crystal, symmetry, case, method, remark, surface energy [J/m2]
monoclinic MnFe5Ni6 intermetallic, No. 12, "(100) face, 18.2 Å thin film", PET-OMat-S (machine-learned potential), -, 2.14
hexagonal InSc4GeC2, No. 187, "(11-20) face, 4.9 Å thin film", DFT (LDA), doubtful: it includes the strain energy of another functional's geometry, 1.68
PdZnIn4, P4/mmm, "(101) surface, 11.1 Å film", DFT-HSE06, doubtful: it includes the strain energy of another functional's geometry, 0.67
FePt2Au, R-3m, "(11-20) surface, 4.1 Å film", PET-OMat-S (machine-learned potential), -, 1.73
tetragonal Pt8Ag intermetallic, No. 139, "(100) face, 10.1 Å thin film", DFT-PBEsol, -, 2.23
triclinic ordered In0.25Ga0.75P0.25As0.75, No. 1, "(010) face, 8.1 Å thin film", DFT-HSE06, -, 0.61
tetragonal barium gold indium germanide BaAuIn2Ge, No. 107, "(100) face, 7.0 Å thin film", PET-OMAD-S (machine-learned potential), -, 0.66
Cs2HgSnTe4, I-42m, "(100) surface, 13.5 Å film", SG4, doubtful: it includes the strain energy of another functional's geometry, 0.14